Simulation summary

Q: What does r2SCAN give for the (001) LuPt2Si2 surface (P4/nmm) (Lu-terminated, with Pt beneath)?
A: The workfunction is 3.2 eV.